MnP$_2$O$_7$ [#176] / r2SCAN+U shifted to the HSE06 gap / refractive index in the long-wavelength limit: 1.86 / electronic contribution to the dielectric constant: 3.48 / real refractive index (589 nm): 1.93 / birefringence Δn at long wavelengths: 0.064 / birefringence at 589 nm: 0.077 / Abbe number: 16